When a neutral Al antisite on the Ti site (site 2 of 3) in Ti<sub>5</sub>TaAl<sub>2</sub>C<sub>4</sub> (P-3m1) (48-atom cell) is calculated with r2SCAN+SOC, the D(E) averaged from about 0.4 eV below to about 0.4 eV above E<sub>F</sub> is 0.331 states/eV per atom.